* PdSr₂ (100) [No. 140], 14.9 Å thick: vdW-DF-cx (remark: doubtful) DOS within ~0.2 eV of EF 0.469 states/eV per atom
* rock-salt scandium monosulfide [No. 225]: PET-OMat-S (machine-learned potential) G_Hill 39.81 GPa, Young's modulus (Voigt–Reuss–Hill average) 105.1 GPa, stiffness matrix element C11 219.5 GPa, stiffness matrix element C12 36.29 GPa, stiffness matrix element C44 21.01 GPa, νH 0.320
* Ag2PdF4, (010) film, about 9 Å thick (on the ordered crystal's own axes): r²SCAN calculated band gap 1.63 eV
* In₂CuLiSe₄ [No. 121], neutral In vacancy, 32-atom supercell, elemental reference states: PET-OMat-S+D3(BJ) (machine-learned potential) E_f 3.52 eV
* PbAu₂Yb₂ [No. 127], Sn replacing Pb, 1 of 6 replaced: GGA-PBEsol (remark: doubtful: the average over energy may be far from the value at the Fermi level itself, and can even change the other way) DOS within ~0.4 eV of EF 4.656 states/eV per atom
* MnSnAgTe₃, (001)-oriented film, around 9 Å in thickness, indices relative to the ordered structure's axes, outermost Te exchanged for Se: WC net magnetic moment μ 0.67 Bohr magnetons per atom
* SnY₂CaN [No. 123], neutral B interstitial defect, 30-atom supercell, elemental reference states: SevenNet-0 (machine-learned potential) E_f 1.11 eV
* ordered MgS₀.₅Se₀.₅ (100) [No. 59], 7.5 Å thick: HSE06@PBE ionization potential (IP) 5.83 eV
* Hf₃BaN₄ [No. 194], P replacing N (3-fold site), 1 of 24 replaced: HSE (remark: doubtful: it includes the strain energy of another functional's geometry) ΔE_sub 1.96 eV
* Ti2ZnN [P63/mmc]: SOGGA DOS within ~0.4 eV of EF 0.536 states/eV per atom
* Zn₂AuZr (110) [No. 225], 4.5 Å thick: GGA-PBEsol surface energy σ 1.25 J/m2
* barium cuprate (101̄0) [No. 152], 11.4 Å thick: r²SCAN electron work function 3.83 eV
* PtCaH₄ (100) [No. 71], 3.9 Å thick: HSE surface energy σ 0.36 J/m2
* Ag5Cu3 [I4mm], (100) surface, 7.9 Å film: HSE (remark: doubtful) DOS within ~0.2 eV of EF 0.288 states/eV per atom
* FrZnI3 [Cmc21]: HSE formation enthalpy -1.20 eV atom⁻¹
* Pt₂TiZrSi₂ (010) [No. 26], 22.3 Å thick: v2-sregTM DOS within ~0.2 eV of EF 0.459 states/eV per atom
* strontium digermanide [No. 166], neutral Ge vacancy (site 1 of 2), 24-atom cell, Ge-rich growth conditions: PET-OMAD-S (machine-learned potential) E_f 2.13 eV
* BiBaLiI₃Cl₃ [No. 1]: GGA-PBEsol average distance between I and its 3 nearest neighbours 3.201 Å
* AlGaSe₃ [No. 161], neutral Ga-on-Al antisite defect, 30 atoms/cell: r²SCAN mean radial displacement of the defect's first coordination shell (positive outward) 0.030 Å, largest displacement of a host atom 0.057 Å
* Y₃MgSr₃S₈ [No. 166], neutral C interstitial defect, 30 atoms/cell: HSE12s DOS within ~0.4 eV of EF 0.099 states/eV per atom
* dicobalt germanide [No. 62]: r²SCAN DOS within ~0.4 eV of EF 0.770 states/eV per atom, spin polarisation near the Fermi level -44.24 %, largest single-site spin moment (m_max) 1.199 μB
* y-yttrium pyrosilicate: HISS calculated largest energy gap near the Fermi level 8.053 eV, calculated E_LUMO − E_HOMO 8.053 eV
* Zn₂HgSSe₂ [No. 6], Ga replacing Zn (site 2 of 4), 1 of 8 replaced: PBEsol+D3(BJ) (remark: doubtful: it includes the strain energy of another functional's geometry) ΔE_sub 0.94 eV
* InZn₃ [No. 63]: HSE (remark: doubtful: it includes the strain energy of another functional's geometry) formation enthalpy 0.08 eV atom⁻¹
* W₅V₅Ti₂ [No. 156]: HSE DOS within ~0.4 eV of EF 0.908 states/eV per atom
* RhLaGe (001) [No. 12], 15.6 Å thick: r2SCAN+SOC DOS within ~0.2 eV of EF 0.487 states/eV per atom
* Mg2Ga2Al3 [C2/m], (100) surface, 4.7 Å film: LDA DOS within ~0.2 eV of EF 0.401 states/eV per atom
* YSO [No. 64]: LDA calculated band gap 1.06 eV
* Y₄N₂Te₃ (010) [No. 12], 4.0 Å thick: HSE E_vac − E_CBM 3.17 eV
* Ni5AlSe2 [I4/mmm], sheet, 2 layers: r2SCAN+D3(BJ) calculated band gap 0.00 eV
* Zr8C3N2 [C2/m]: HISS DOS within ~0.4 eV of EF 0.322 states/eV per atom
* Zn₂Pu [No. 227], Hf replacing Pu, 1 of 8 replaced: MS-B86bl (remark: doubtful: it includes the strain energy of another functional's geometry) ΔE_sub 0.39 eV